Calculated properties

KPrO₂(0001) on top of Zn₂SnO₄(101) [spinel (111)]; r2SCAN+rVV10; separation work 1.36 J m⁻²; minimum distance across the interface d_min 1.81 Å; interfacial dipole energy -2.52 eV
Ag₃PO₄(110) contacted by YSi(010); r2SCAN+rVV10 with HSE06 band edges (remark: this method failed a lab check: a barrier's change between two metals on one substrate); n-type barrier height 0.369 eV; p-type barrier height 1.40 eV
LaTc₂Ge₂ in C2/m; DFT (r2SCAN); net magnetization 0.00 Bohr magnetons per atom
Fm-3m MgO(100) on Pmn21 Cu2MgSiS4(010); r2SCAN+rVV10; separation work 0.351 J m⁻²; minimum distance across the interface d_min 2.80 Å; interfacial dipole energy -0.161 eV
BaSnO₃(100) on top of SnO(001); r2SCAN+rVV10; separation work 0.969 J m⁻²; minimum distance across the interface d_min 2.06 Å; interfacial dipole energy 0.0446 eV
GaGeO₃ in P2₁/c, (111) surface; DFT (r2SCAN); surface formation energy 0.64 J m⁻²
BaTe(100)/AgSbF₆(100) heterointerface; r2SCAN+rVV10 with HSE06 band edges; VBM of BaTe relative to AgSbF₆ 3.43 eV; CBM of BaTe relative to AgSbF₆ 2.13 eV
Ba₂MgWO₆(110) on top of MoSe₂(0001), fit 2; r2SCAN+rVV10; separation work 0.388 J m⁻²; minimum distance across the interface d_min 2.93 Å; interfacial dipole energy -0.247 eV